Simulation summary

Task: estimate the HSE06 hybrid DFT result for a pair made of H at an interstitial site and Sc at the Zr position (Hᵢ–Sc(Zr)) in monoclinic ZrO₂ (P2₁/c) (charge -1, spin 1/2, about C1 symmetry, nucleus: Sc with 7 O at 2.09 to 2.23 Å and 1 H at 2.27 Å, part of the defect, 4.18 Å from the atom with the most spin) (remark: transition-metal guests' couplings missed their lab check; this charge is never the stable one).
Answer: weakest principal component of the scandium-45 hyperfine interaction 0.57 MHz, ⁴⁵Sc A-tensor principal component of intermediate magnitude 0.98 MHz, principal ⁴⁵Sc hyperfine coupling constant (largest in magnitude) 2.10 MHz and core contribution to the ⁴⁵Sc Fermi contact term -0.97 MHz

Q: What does HSE06 hybrid DFT give for a pair made of Sc at the Hf position and F at the O position (Sc(Hf)–F(O)) in monoclinic HfO₂ (charge +1, spin 1/2, on the O site with 3 Hf at a mean 2.08 Å, about C1 symmetry, nucleus: Sc with 6 O at 2.09 to 2.21 Å and 1 F at 2.19 Å, part of the defect, 2.16 Å from the atom with the most spin) (remark: transition-metal guests' couplings missed their lab check)?
A: The weakest principal component of the scandium-45 hyperfine interaction is -11.3 MHz, the ⁴⁵Sc A-tensor principal component of intermediate magnitude is -11.9 MHz, the principal ⁴⁵Sc hyperfine coupling constant (largest in magnitude) is -12.5 MHz and the core contribution to the ⁴⁵Sc Fermi contact term is 0.98 MHz.